Crystal & System & Theory & Result \\
\hline
vanadium dioxide(R) & at the lattice parameters of GeO$_{2}$ & DFT-PBE & nearest-neighbor distance averaged over all atoms 1.905 Å; mean distance d$_{avg}$ of the 6 nearest atoms from the V site 1.921 Å \\
MoSe$_{2}$ (molybdenum diselenide) & 2D sheet, biaxial strain ε$_{∥}$ = +1% & HSE06@PBE & E$_{vac}$ − E$_{VBM}$ 5.48 eV \\